| Crystal | Case | Functional | Remark | Average tail tilt angle from the surface normal [°] |
|---|---|---|---|---|
| bare TiN(100) | ordered monolayer of the carboxylic acid C19H38O2 (R-COOH → RCOO* + ½ H2, R = octadecyl), 4.48 molecules per nm², 2 per cell | rev-vdW-DF2 | this kind of calculation missed its lab check; such tilts were far too large | 36.5 |
| bare monoclinic ZrO2(001) | ordered monolayer of the amine C4H11N (R-NH2 → RNH2*, R = butyl), 2.48 molecules per nm², 2 per cell | rev-vdW-DF2 | this kind of calculation missed its lab check; such tilts were far too large; includes a rearrangement of the surface | 70.5 |
| bare tetragonal SrTiO3(001), SrO-ended | ordered monolayer of the amine C10H6F17N (R-NH2 → RNH2*, R = 1H,1H,2H,2H-perfluorodecyl), grafting density 2.2 molecules/nm², 2 per simulation cell | rev-vdW-DF2 | this kind of calculation missed its lab check; such tilts were far too large | 55 |
| bare rutile TiO2(110) | ordered monolayer of the thiol C6HF5S (R-SH → RS* + H*, R = pentafluorophenyl, H* on a surface anion), 2.09 molecules per nm², 2 per cell | rev-vdW-DF2 | this kind of calculation missed its lab check; sensitive to the slab's thickness; such tilts were far too large | 66 |